Task: estimate the SCAN result for trigonal TaNbC [No. 156].
Answer: density of states within about 0.4 eV of the Fermi level 0.319 states/eV per atom

Task: estimate the SCAN result for Mn3Fe3SnGe [P-6m2] (1 + 1 superlattice).
Answer: density of states within about 0.4 eV of the Fermi level 0.741 states/eV per atom, spin polarisation near the Fermi level -16.86 % and largest spin moment on one atom 2.504 μB

Task: estimate the PBE result for trigonal HfCrCN [No. 156] (remark: not the ground state).
Answer: density of states within about 0.4 eV of the Fermi level 0.568 states/eV per atom, spin polarisation near the Fermi level 52.18 % and largest spin moment on one atom 2.096 μB

Task: estimate the PBE result for trigonal AgAu [No. 156] (superlattice with a 4 + 4 repeat) (remark: doubtful).
Answer: density of states within about 0.4 eV of the Fermi level 0.280 states/eV per atom